Q: What does DFT (PBEsol) give for a nanosheet of FeNi<sub>3</sub>I<sub>4</sub>Br<sub>4</sub> (remark: doubtful)?
A: The work function is 4.9 eV.

Q: What does DFT (PBEsol) give for the (100) surface of NiAl2 in C2/m (18.9 Å film)?
A: The density of states within about 0.2 eV of the Fermi level is 0.419 states/eV per atom.